Calculated properties

Crystal	Symmetry	Theory	Result
Mo2Rh2Pt	C2/c	DFT-r2SCAN	nearest neighbours (Mo–Rh) 2.65 Å; nearest neighbours (Mo–Pt) 2.68 Å
Nb3V2Ru	Cmmm	DFT-r2SCAN	nearest neighbours (Nb–Ru) 2.73 Å; nearest neighbours (Nb–V) 2.73 Å
Ru2TaY	P4/mmm, no. 123	DFT-r2SCAN	nearest neighbours (Ta–Ru) 2.72 Å; nearest neighbours (Y–Ru) 2.97 Å
Sc2PdZn	P4/mmm	DFT-r2SCAN	nearest neighbours (Sc–Pd) 2.85 Å; nearest neighbours (Sc–Zn) 2.88 Å
Ti5B2P	I4/mcm	DFT-r2SCAN	nearest neighbours (B–B) 1.86 Å; nearest neighbours (Ti–B) 2.34 Å; nearest neighbours (Ti–P) 2.57 Å
Sn3CuBa	I4mm, no. 107	DFT-r2SCAN	nearest neighbours (Cu–Sn) 2.64 Å; nearest neighbours (Ba–Sn) 3.63 Å
Al6GaAg2	Immm, no. 71	DFT-r2SCAN	nearest neighbours (Ag–Ga) 2.78 Å; nearest neighbours (Al–Al) 2.79 Å
Ti5ZrC3	C2/m, no. 12	DFT-r2SCAN	nearest neighbours (Ti–C) 2.09 Å; nearest neighbours (Zr–C) 2.21 Å
GaZnV6	Amm2, no. 38	DFT-r2SCAN	nearest neighbours (V–V) 2.53 Å; nearest neighbours (V–Ga) 2.56 Å; nearest neighbours (V–Zn) 2.56 Å
Pd4MnSb	C2/m, no. 12	DFT-r2SCAN	nearest neighbours (Mn–Pd) 2.75 Å; nearest neighbours (Pd–Pd) 2.77 Å; nearest neighbours (Pd–Sb) 2.79 Å
C16H30N2O4	C2, no. 5	r2SCAN+rVV10	nearest neighbours (H–N) 1.01 Å; nearest neighbours (C–H) 1.09 Å; nearest neighbours (C–O) 1.23 Å
Nb6Ti2Zr	C2/m, no. 12	DFT-r2SCAN	nearest neighbours (Nb–Nb) 2.76 Å; nearest neighbours (Ti–Nb) 2.79 Å; nearest neighbours (Zr–Nb) 2.91 Å
C16H15N3O2	P-1, no. 2	r2SCAN+rVV10	nearest neighbours (H–N) 1.03 Å; nearest neighbours (C–H) 1.08 Å; nearest neighbours (C–O) 1.22 Å; nearest neighbours (C–N) 1.33 Å; nearest neighbours (C–C) 1.37 Å
Al6IrCa	P4/mmm, no. 123	DFT-r2SCAN	nearest neighbours (Ir–Al) 2.52 Å; nearest neighbours (Al–Al) 2.53 Å; nearest neighbours (Ca–Al) 3.24 Å
TlKBr2	P4/mmm, no. 123	r2SCAN+rVV10	nearest neighbours (K–Br) 3.28 Å; nearest neighbours (Tl–Br) 3.28 Å
MnBaF6	R-3, no. 148	r2SCAN+U	nearest neighbours (Mn–F) 1.81 Å; nearest neighbours (Ba–F) 2.70 Å
Zn4AgPt15	P4/mmm, no. 123	DFT-r2SCAN	nearest neighbours (Pt–Pt) 2.74 Å; nearest neighbours (Pt–Zn) 2.74 Å; nearest neighbours (Pt–Ag) 2.77 Å
Fe4NbZr	P-3m1, no. 164	DFT-r2SCAN	nearest neighbours (Fe–Fe) 2.46 Å; nearest neighbours (Nb–Fe) 2.80 Å; nearest neighbours (Zr–Fe) 2.91 Å
Y8C3Te2	C2/m, no. 12	DFT-r2SCAN	nearest neighbours (Y–C) 2.47 Å; nearest neighbours (Y–Te) 3.03 Å
LiBiHgF6	P-31c	DFT-r2SCAN	nearest neighbours (Li–F) 2.05 Å; nearest neighbours (Bi–F) 2.28 Å; nearest neighbours (Hg–F) 2.30 Å
CaBr2·H2O	Pnma, no. 62	r2SCAN+rVV10	nearest neighbours (O–H) 0.97 Å; nearest neighbours (Ca–O) 2.49 Å; nearest neighbours (H–Br) 2.60 Å
Ga2PtI6Cl2	C2/m, no. 12	r2SCAN+rVV10	nearest neighbours (Ga–Cl) 2.15 Å; nearest neighbours (Ga–I) 2.51 Å; nearest neighbours (Pt–I) 2.62 Å
AlGaAu2Y	P4/nmm, no. 129	DFT-r2SCAN	nearest neighbours (Au–Al) 2.44 Å; nearest neighbours (Au–Ga) 2.59 Å; nearest neighbours (Y–Au) 3.27 Å
IrCoBaP2	I-4m2, no. 119	DFT-r2SCAN	nearest neighbours (Co–P) 2.29 Å; nearest neighbours (Ir–P) 2.29 Å; nearest neighbours (Ba–P) 3.34 Å